Computed values

rock-salt PbSe [Fm-3m], Sb on Se's site by r2SCAN+rVV10 → net atomic charge of Sb from Bader analysis, defect charge state -1 -0.75 e